Computed values

formula, symmetry, case, method, DOS near EF (about ±0.4 eV) [states/eV per atom], E(pair) − E(isolated defects) [eV]
Co6Al5CdSi3, #12, dopants close together, GGA-PBEsol, 0.626, -0.192